Compound	Symmetry	Method	Remark	Energy of mixing ΔE_mix (reference states: SnSb2O6 and SnTa2O6, both in space group C2/c) [meV/atom]
Sn2Ta3SbO12	P1	vdW-DF-cx	doubtful: it includes the strain energy of another functional's geometry	-7.341